Calculated properties

According to r2SCAN, AgMnIn4S8 in R3m, rhombohedral (calculated at 300 K) (remark: metallic, and in good metals electrons carry most of the heat; the lattice part leaves out scattering by electrons, so may be too high) has a κ_L ∥ a (within one 100 nm grain) of 1.4 W/(m K), a b-axis lattice thermal conductivity of a single 100 nm grain of 1.4 W/(m K) and a single-grain lattice thermal conductivity κ_l (c axis, 100 nm grain) of 1.3 W/(m K).
At the r2SCAN level, hexagonal tricobalt nitride (calculated at 300 K) (remark: metallic, and in good metals electrons carry most of the heat; the lattice part leaves out scattering by electrons, so may be too high) shows a κ_L ∥ a (within one 100 nm grain) of 7.0 W/(m K), a b-axis lattice thermal conductivity of a single 100 nm grain of 7.0 W/(m K) and a single-grain lattice thermal conductivity κ_l (c axis, 100 nm grain) of 9.3 W/(m K).
At the r2SCAN level, Lu3ScO6 in R-3, rhombohedral (calculated at 300 K) shows a κ_L ∥ a (within one 100 nm grain) of 6.1 W/(m K), a b-axis lattice thermal conductivity of a single 100 nm grain of 6.1 W/(m K) and a single-grain lattice thermal conductivity κ_l (c axis, 100 nm grain) of 5.2 W/(m K).
At the r2SCAN+U level, BiCo2BP2O10 in P21/m, monoclinic (calculated at 300 K) shows a κ_L ∥ a (within one 100 nm grain) of 2.2 W/(m K), a b-axis lattice thermal conductivity of a single 100 nm grain of 2.5 W/(m K) and a single-grain lattice thermal conductivity κ_l (c axis, 100 nm grain) of 2.5 W/(m K).
According to r2SCAN, CuGaAlO4 in P4122 (at 600 K) has a κ_L ∥ a (within one 100 nm grain) of 5.0 W/(m K), a b-axis lattice thermal conductivity of a single 100 nm grain of 5.0 W/(m K) and a single-grain lattice thermal conductivity κ_l (c axis, 100 nm grain) of 3.8 W/(m K).
At the r2SCAN+U level, LiMnFeO4 in Imma, orthorhombic (calculated at 600 K) shows a κ_L ∥ a (within one 100 nm grain) of 6.6 W/(m K), a b-axis lattice thermal conductivity of a single 100 nm grain of 5.2 W/(m K) and a single-grain lattice thermal conductivity κ_l (c axis, 100 nm grain) of 5.3 W/(m K).
According to r2SCAN, Sr2InRuO6 in P21/c, monoclinic (calculated at 600 K) has a κ_L ∥ a (within one 100 nm grain) of 1.8 W/(m K), a b-axis lattice thermal conductivity of a single 100 nm grain of 1.8 W/(m K) and a single-grain lattice thermal conductivity κ_l (c axis, 100 nm grain) of 1.8 W/(m K).
At the r2SCAN level, Cu2AlSe2S in Cc (at 300 K) (remark: metallic, and in good metals electrons carry most of the heat; the lattice part leaves out scattering by electrons, so may be too high) shows a κ_L ∥ a (within one 100 nm grain) of 3.3 W/(m K), a b-axis lattice thermal conductivity of a single 100 nm grain of 3.2 W/(m K) and a single-grain lattice thermal conductivity κ_l (c axis, 100 nm grain) of 3.4 W/(m K).
At the r2SCAN+U level, InWO4 in Cmmm, orthorhombic (calculated at 600 K) shows a κ_L ∥ a (within one 100 nm grain) of 7.5 W/(m K), a b-axis lattice thermal conductivity of a single 100 nm grain of 5.6 W/(m K) and a single-grain lattice thermal conductivity κ_l (c axis, 100 nm grain) of 13 W/(m K).
At the r2SCAN level, Ca5Si2N6 in C2/m (at 300 K) shows a κ_L ∥ a (within one 100 nm grain) of 2.2 W/(m K), a b-axis lattice thermal conductivity of a single 100 nm grain of 1.5 W/(m K) and a single-grain lattice thermal conductivity κ_l (c axis, 100 nm grain) of 1.8 W/(m K).
At the r2SCAN level, Ti2Ni2GeSb in I-42d, tetragonal (calculated at 600 K) (remark: metallic, and in good metals electrons carry most of the heat; the lattice part leaves out scattering by electrons, so may be too high) shows a κ_L ∥ a (within one 100 nm grain) of 3.6 W/(m K), a b-axis lattice thermal conductivity of a single 100 nm grain of 3.6 W/(m K) and a single-grain lattice thermal conductivity κ_l (c axis, 100 nm grain) of 3.4 W/(m K).
At the r2SCAN+U level, CuCoV4O12 in P1 (at 300 K) shows a κ_L ∥ a (within one 100 nm grain) of 2.4 W/(m K), a b-axis lattice thermal conductivity of a single 100 nm grain of 1.8 W/(m K) and a single-grain lattice thermal conductivity κ_l (c axis, 100 nm grain) of 1.8 W/(m K).
According to r2SCAN, Cu2ZnF8 in P21/c (at 300 K) has a κ_L ∥ a (within one 100 nm grain) of 1.9 W/(m K), a b-axis lattice thermal conductivity of a single 100 nm grain of 0.95 W/(m K) and a single-grain lattice thermal conductivity κ_l (c axis, 100 nm grain) of 1.7 W/(m K).
According to r2SCAN+rVV10, BaCaCdSb2 in Cmc21 (at 300 K) has a κ_L ∥ a (within one 100 nm grain) of 1.6 W/(m K), a b-axis lattice thermal conductivity of a single 100 nm grain of 1.1 W/(m K) and a single-grain lattice thermal conductivity κ_l (c axis, 100 nm grain) of 1.0 W/(m K).
At the r2SCAN+rVV10 level, NdYb3S6 in P21/m, monoclinic (calculated at 600 K) (remark: metallic, and in good metals electrons carry most of the heat; the lattice part leaves out scattering by electrons, so may be too high) shows a κ_L ∥ a (within one 100 nm grain) of 1.2 W/(m K), a b-axis lattice thermal conductivity of a single 100 nm grain of 1.9 W/(m K) and a single-grain lattice thermal conductivity κ_l (c axis, 100 nm grain) of 0.92 W/(m K).
At the r2SCAN level, Ba2YbBiO6 in R-3, rhombohedral (calculated at 300 K) shows a κ_L ∥ a (within one 100 nm grain) of 1.9 W/(m K), a b-axis lattice thermal conductivity of a single 100 nm grain of 1.9 W/(m K) and a single-grain lattice thermal conductivity κ_l (c axis, 100 nm grain) of 2.1 W/(m K).
According to r2SCAN, Nd3GaO6 in Cmc21, orthorhombic (calculated at 300 K) has a κ_L ∥ a (within one 100 nm grain) of 2.7 W/(m K), a b-axis lattice thermal conductivity of a single 100 nm grain of 2.4 W/(m K) and a single-grain lattice thermal conductivity κ_l (c axis, 100 nm grain) of 3.5 W/(m K).
At the r2SCAN+rVV10 level, BaCaZnSb2 in Cmc21, orthorhombic (calculated at 600 K) shows a κ_L ∥ a (within one 100 nm grain) of 1.1 W/(m K), a b-axis lattice thermal conductivity of a single 100 nm grain of 0.81 W/(m K) and a single-grain lattice thermal conductivity κ_l (c axis, 100 nm grain) of 0.65 W/(m K).
According to r2SCAN, BaAlSi5O2N7 in P1 (at 300 K) has a κ_L ∥ a (within one 100 nm grain) of 6.9 W/(m K), a b-axis lattice thermal conductivity of a single 100 nm grain of 5.6 W/(m K) and a single-grain lattice thermal conductivity κ_l (c axis, 100 nm grain) of 5.3 W/(m K).
According to r2SCAN+rVV10, Sr3P2S8 in R-3c (at 300 K) has a κ_L ∥ a (within one 100 nm grain) of 0.58 W/(m K), a b-axis lattice thermal conductivity of a single 100 nm grain of 0.58 W/(m K) and a single-grain lattice thermal conductivity κ_l (c axis, 100 nm grain) of 0.82 W/(m K).
According to r2SCAN, Mg2SnO4 in P4122 (at 300 K) has a κ_L ∥ a (within one 100 nm grain) of 6.7 W/(m K), a b-axis lattice thermal conductivity of a single 100 nm grain of 6.7 W/(m K) and a single-grain lattice thermal conductivity κ_l (c axis, 100 nm grain) of 7.3 W/(m K).
At the r2SCAN+rVV10 level, Sr3TaAs3O in Pnma, orthorhombic (calculated at 300 K) shows a κ_L ∥ a (within one 100 nm grain) of 2.8 W/(m K), a b-axis lattice thermal conductivity of a single 100 nm grain of 2.6 W/(m K) and a single-grain lattice thermal conductivity κ_l (c axis, 100 nm grain) of 1.3 W/(m K).
At the r2SCAN+U level, Fe(SeO3)F in P21/c, monoclinic (calculated at 600 K) shows a κ_L ∥ a (within one 100 nm grain) of 1.9 W/(m K), a b-axis lattice thermal conductivity of a single 100 nm grain of 1.6 W/(m K) and a single-grain lattice thermal conductivity κ_l (c axis, 100 nm grain) of 2.5 W/(m K).
According to r2SCAN+rVV10, NiGeSe3 in C2/m (at 600 K) has a κ_L ∥ a (within one 100 nm grain) of 0.39 W/(m K), a b-axis lattice thermal conductivity of a single 100 nm grain of 7.6 W/(m K) and a single-grain lattice thermal conductivity κ_l (c axis, 100 nm grain) of 0.41 W/(m K).